{"compound": "Yb₅O₄(SeO₃)₂Cl₃", "space_group": "C2/m, no. 12", "method": "r2SCAN shifted to the HSE06 gap", "RI at 589 nm (29° from the c axis)": 1.83, "refractive index at 589 nm for light polarized along b": 1.91, "refractive index at 589 nm in a direction 30° from the a axis": 1.93}
{"compound": "Sr₃LaTa₃O₁₂", "space_group": "R3m, no. 160", "method": "r2SCAN shifted to the HSE06 gap", "refractive index perpendicular to the c axis at 589 nm": 2.14, "refractive index at 589 nm for light polarized along c": 2.08}
{"compound": "Hf(HPO₃)₂", "space_group": "P3̄m1, no. 164", "method": "r2SCAN+rVV10 shifted to the HSE06 gap", "refractive index perpendicular to the c axis at 589 nm": 1.72, "refractive index at 589 nm for light polarized along c": 1.66}
{"compound": "NaLuO₂", "space_group": "R3̄m, no. 166", "method": "r2SCAN shifted to the HSE06 gap", "refractive index perpendicular to the c axis at 589 nm": 1.89, "refractive index at 589 nm for light polarized along c": 1.79}
{"compound": "MgAu(SeO₃)₂", "space_group": "C2/m, no. 12", "method": "r2SCAN shifted to the HSE06 gap", "refractive index at 589 nm in a direction 14° from the a axis": 1.88, "RI at 589 nm (19° from the c axis)": 2.18, "refractive index at 589 nm for light polarized along b": 3.15}
{"compound": "Cs2Bi2SnS6", "space_group": "C2/m", "method": "r2SCAN+rVV10 shifted to the HSE06 gap", "n(589 nm, E ⊥ ab)": 2.61, "refractive index n along [100] at λ = 589 nm": 2.96, "refractive index at 589 nm for light polarized along b": 2.97}
{"compound": "LaGaSe2", "space_group": "P21/m", "method": "r2SCAN+rVV10 shifted to the HSE06 gap", "RI at 589 nm (9° from the c axis)": 3.94, "refractive index at 589 nm for light polarized almost perpendicular to the bc plane": 4.44, "refractive index at 589 nm for light polarized along b": 4.79}
{"compound": "MnGe₂O₆", "space_group": "C2/c, no. 15", "method": "r2SCAN+U shifted to the HSE06 gap", "refractive index at 589 nm for light polarized along b": 2.09, "refractive index approximately perpendicular to (001) at a wavelength of 589 nm": 2.11, "refractive index at 589 nm in a direction 7° from the a axis": 2.13}
{"compound": "LuMnF7", "space_group": "P21/m", "method": "r2SCAN+U shifted to the HSE06 gap", "refractive index at 589 nm in a direction 6° from the a axis": 1.62, "refractive index at 589 nm for light polarized along b": 1.64, "refractive index approximately perpendicular to (001) at a wavelength of 589 nm": 1.67}
{"compound": "Fr₂PbF₄", "space_group": "I4/mmm, no. 139", "method": "r2SCAN shifted to the HSE06 gap+SOC", "refractive index perpendicular to the c axis at 589 nm": 1.72, "refractive index at 589 nm for light polarized along c": 1.70}
{"compound": "LiYbF₄", "space_group": "I4₁/a, no. 88", "method": "r2SCAN shifted to the HSE06 gap", "refractive index perpendicular to the c axis at 589 nm": 1.44, "refractive index at 589 nm for light polarized along c": 1.45}
{"compound": "tetrahedral LiFeO₂", "experiment": "LiFeO2 (phase not stated): refractive index 2.14 (at 589 nm)", "method": "r2SCAN+U shifted to the HSE06 gap", "refractive index n along [100] at λ = 589 nm": 2.01, "refractive index at 589 nm for light polarized along b": 1.94, "refractive index at 589 nm for light polarized along c": 1.98}